Computed values

Crystal & Symmetry & Case & Functional & Remark & Energy of substitution [eV] \\
\hline
Ca₃Mg₂Ag & P4/mmm & substitutional indium on the magnesium site, 1 out of 8 & PBEsol & - & -0.90 \\
LaLu2TaO7 & Cmcm & Ti substituting for Ta, 1 in 4 & r2SCAN+D3(BJ) & - & 2.22 \\
zinc-blende AlSb & - & substitutional germanium on the aluminum site, 1 out of 27 & LDA & doubtful: it includes the strain energy of another functional's geometry & 1.11 \\
RuB2 & Pmmn & Ga substituting for B, 1 in 16 & MACE-MPA-0 (machine-learned potential) & - & 2.13 \\
Mn₂Co₂₁B₆ & Fm3̄m & substitutional nickel on the cobalt site (3-fold site), 1 out of 21 & r2SCAN+rVV10 & doubtful: it includes the strain energy of another functional's geometry & -0.30 \\
δ3-MoN & - & substitutional scandium on the molybdenum site (site 1 of 2), 1 out of 16 & LDA & doubtful: it includes the strain energy of another functional's geometry & -2.10 \\
kesterite Cu₂ZnSnS₄ & - & substitutional rhodium on the tin site, 1 out of 4 & LDA & doubtful: it includes the strain energy of another functional's geometry & 1.28 \\
YNi₅B₂ & Immm & substitutional zirconium on the yttrium site, 1 out of 4 & HSE06 & - & 0.11 \\
Sr2SnO4 & P42/ncm & Br substituting for O (site 3 of 3), 1 in 16 & r2SCAN & - & 4.25 \\
2H-MoTe₂ & P6₃/mmc & substitutional yttrium on the molybdenum site, 1 out of 8 & MS1 & doubtful: it includes the strain energy of another functional's geometry & -0.05 \\
La₂ScAlO₆ & P2₁/c & substitutional lutetium on the scandium site, 1 out of 4 & r2SCAN+D3(BJ)-ATM & - & 0.71 \\
ScPdNiGa & F4̄3m & substitutional titanium on the scandium site, 1 out of 8 & PET-OMAD-S (machine-learned potential) & - & 0.40 \\
KLaSiS₄ & P2₁ & substitutional lead on the potassium site, 1 out of 4 & PBEsol & - & 3.12 \\
LaRh₂B₂N & I4/mmm & substitutional sulfur on the nitrogen site, 1 out of 5 & HSE06 & - & 0.86 \\
La₂AgCu₄Ge₃ & P4̄m2 & substitutional zinc on the germanium site (4-fold site), 1 out of 12 & PBEsol & - & 0.63 \\
AlB2-type MnB₂ & - & substitutional copper on the manganese site, 1 out of 8 & PET-OMat-S (machine-learned potential) & - & 2.73 \\